Simulation summary

Experimentally, Co2B (Al2Cu type, I4/mcm) has a saturation moment per atom of 0.507 μB (bulk magnetic measurements). Co2B [#70] was studied in r²SCAN, where its total magnetic moment per atom equals 0.92 μ_B/atom. NiAs-type IrSn [P63/mmc] was studied in r²SCAN, where its total magnetic moment per atom equals 0.00 μ_B/atom. Within GGA-PBE, Cs4Rb3GdO5 [#146] is found to have a total magnetic moment per atom of 0.54 μ_B/atom. RbLiBe2H6 [#5] was studied in r²SCAN, where its total magnetic moment per atom equals 0.00 μ_B/atom. Within r²SCAN, Cs3N2Br9 [Cm] is found to have a total magnetic moment per atom of 0.00 μ_B/atom. BaTaF7 [#146] was studied in GGA-PBE, where its total magnetic moment per atom equals 0.00 μ_B/atom. Na2NiTiO4 [#13] was studied in r²SCAN, where its total magnetic moment per atom equals 0.00 μ_B/atom. PaPo2 [P4/nmm] was studied in r2SCAN+rVV10 (remark: the magnetic order is undecided), where its total magnetic moment per atom equals 0.57 μ_B/atom. Within PBE0, LiInO2 [I41/amd] is found to have a total magnetic moment per atom of 0.00 μ_B/atom. Within r²SCAN, RbZn4As3 [R-3m] is found to have a total magnetic moment per atom of 0.00 μ_B/atom. La6PdI10 [P-3m1] was studied in r2SCAN+rVV10 (remark: the magnetic order is undecided), where its total magnetic moment per atom equals 0.00 μ_B/atom. pyrite-type NiAs2 was studied in GGA-PBE, where its total magnetic moment per atom equals 0.00 μ_B/atom. KGeON [#29] was studied in HSEsol, where its total magnetic moment per atom equals 0.00 μ_B/atom. BaMnO4 [#88] was studied in r2SCAN+U, where its total magnetic moment per atom equals 0.17 μ_B/atom. Zr3B2S2 [#187] was studied in r²SCAN, where its total magnetic moment per atom equals 0.00 μ_B/atom. Within r²SCAN, Os4Pd2P3 [#139] is found to have a total magnetic moment per atom of 0.00 μ_B/atom.